Calculations on a neutral La vacancy (next to 5 Ga and 2 Sn) in La4Ga3Sn in Pmm2 (32-atom cell) with r²SCAN yield a mean density of states in a window of roughly ±0.4 eV centred on E$_{F}$ of 0.836 states/eV per atom.

Calculations on the point defect Pb$_{Al}$ (next to 1 N) in In$_{3}$Al$_{2}$N$_{4}$As in Cm, monoclinic (1-in-6 replacement) with r²SCAN yield a mean density of states in a window of roughly ±0.4 eV centred on E$_{F}$ of 0.106 states/eV per atom.

With GGA-PBEsol, we obtain for the point defect Pt$_{W}$ in WAs$_{2}$ in C2/m, monoclinic (Pt doping level: 16.7%) a mean density of states in a window of roughly ±0.4 eV centred on E$_{F}$ of 0.423 states/eV per atom.

With r²SCAN, we obtain for the neutral point defect V$_{Ni}$ in NiAgAl$_{3}$ in R3m, rhombohedral (35-atom supercell) a mean density of states in a window of roughly ±0.4 eV centred on E$_{F}$ of 0.468 states/eV per atom.

With GGA-PBEsol, we obtain for Nb$_{4}$ZnC$_{2}$P in Amm2, orthorhombic a mean density of states in a window of roughly ±0.4 eV centred on E$_{F}$ of 0.333 states/eV per atom.

Calculations on Y10In3Te3 in P-62m with GGA-PBEsol yield a mean density of states in a window of roughly ±0.4 eV centred on E$_{F}$ of 0.811 states/eV per atom.

With LDA, we obtain for Zn substituting for Ni in TiNiGe in P-62m (16.7% Zn) (remark: doubtful: the average over energy may be far from the value at the Fermi level itself, and can even change the other way) a mean density of states in a window of roughly ±0.4 eV centred on E$_{F}$ of 0.713 states/eV per atom.

With GGA-PBEsol, we obtain for TiNb$_{2}$Ge$_{2}$ in P4/mbm, tetragonal a mean density of states in a window of roughly ±0.4 eV centred on E$_{F}$ of 0.419 states/eV per atom.

Calculations on NpH$_{2}$ in Fm$\bar{3}$m, cubic with GGA-PBEsol (remark: not the ground state) yield a mean density of states in a window of roughly ±0.4 eV centred on E$_{F}$ of 1.511 states/eV per atom, a spin polarisation in the vicinity of the Fermi level of 75.51 %, a G$_{H}$ of 19.45 GPa, a VRH Young's modulus of 53.89 GPa, a c$_{11}$ of 88.96 GPa and a c$_{12}$ of 73.32 GPa.

With GGA-PBEsol, we obtain for Nb$_{5}$W$_{3}$ in Cmmm, orthorhombic a mean density of states in a window of roughly ±0.4 eV centred on E$_{F}$ of 0.891 states/eV per atom, a G$_{H}$ of 63.91 GPa, a VRH Young's modulus of 175.5 GPa, a highest phonon frequency at q = 0 for the cell used in the calculation of 260.8 cm⁻¹, a VRH Poisson's ratio of 0.373 and a polycrystalline longitudinal sound velocity of 4.995 km/s.

With GGA-PBEsol, we obtain for the point defect N$_{O}$ (next to 2 Ta) in Ba$_{3}$Ta$_{2}$TiO$_{9}$ in P$\bar{3}$m1, trigonal (1-in-27 replacement) a mean density of states in a window of roughly ±0.4 eV centred on E$_{F}$ of 0.216 states/eV per atom.

With SOGGA, we obtain for MoSi2C3 in P63mc a mean density of states in a window of roughly ±0.4 eV centred on E$_{F}$ of 0.304 states/eV per atom.

Calculations on the point defect Al$_{Ge}$ (next to 4 Au and 4 Hf) in HfZrAu$_{2}$Ge$_{4}$ in P4mm, tetragonal (1-in-16 replacement) with GGA-PBEsol yield a mean density of states in a window of roughly ±0.4 eV centred on E$_{F}$ of 0.425 states/eV per atom.

Calculations on the point defect Cd$_{Ga}$ (next to 4 Ir) in Ir$_{2}$RhGa$_{6}$ in P$\bar{3}$m1, trigonal (1-in-24 replacement) with r2SCAN+SOC yield a mean density of states in a window of roughly ±0.4 eV centred on E$_{F}$ of 0.402 states/eV per atom.

With GAM, we obtain for Mg$_{3}$Zr$_{2}$TaZn$_{3}$Sn$_{3}$ in P$\bar{1}$, triclinic a mean density of states in a window of roughly ±0.4 eV centred on E$_{F}$ of 0.453 states/eV per atom.

With GGA-PBEsol, we obtain for the point defect Na$_{Ti}$ (site 3 of 3) in Ti$_{5}$Al$_{2}$C$_{3}$ MAX phase (1-in-20 replacement) a mean density of states in a window of roughly ±0.4 eV centred on E$_{F}$ of 0.421 states/eV per atom.

With r²SCAN, we obtain for Mg$_{3}$ZrAu$_{2}$ in Pmc2$_{1}$, orthorhombic a mean density of states in a window of roughly ±0.4 eV centred on E$_{F}$ of 0.478 states/eV per atom.

Calculations on a neutral Hf-on-Cu antisite in Hf3AuCu2Zn3 in P31m (27-atom cell) with HSE yield a mean density of states in a window of roughly ±0.4 eV centred on E$_{F}$ of 0.514 states/eV per atom.

Calculations on Ti$_{5}$In$_{3}$ in P6$_{3}$/mcm, hexagonal with rMS-RPBEl yield a mean density of states in a window of roughly ±0.4 eV centred on E$_{F}$ of 1.121 states/eV per atom.

With HSE03, we obtain for Mo2Rh5Co in Amm2 a mean density of states in a window of roughly ±0.4 eV centred on E$_{F}$ of 0.531 states/eV per atom, a spin polarisation in the vicinity of the Fermi level of 6.80 % and a maximum spin magnetic moment on a single atom of 2.258 Bohr magnetons.

Calculations on TaW$_{2}$MoSe$_{8}$ in Cm, monoclinic with rVV10 yield a mean density of states in a window of roughly ±0.4 eV centred on E$_{F}$ of 0.312 states/eV per atom.

Calculations on HfZr12Zn3 in P4/mmm with GGA-PBEsol yield a mean density of states in a window of roughly ±0.4 eV centred on E$_{F}$ of 1.021 states/eV per atom.

Calculations on Ir$_{2}$AuZn$_{3}$ in Cmmm, orthorhombic with HISS yield a mean density of states in a window of roughly ±0.4 eV centred on E$_{F}$ of 0.155 states/eV per atom.

Calculations on the point defect Sc$_{Ca}$ in CaCu$_{2}$O$_{3}$ in Pmmn, orthorhombic (1-in-8 replacement) with r²SCAN yield a mean density of states in a window of roughly ±0.4 eV centred on E$_{F}$ of 0.292 states/eV per atom.